{"compound": "Ca2Cu4AgGa3", "space_group": "P-4m2", "method": "r2SCAN", "NN Cu–Ga separation [Å]": 2.40, "NN Cu–Ag separation [Å]": 2.55, "NN Ca–Cu separation [Å]": 3.17}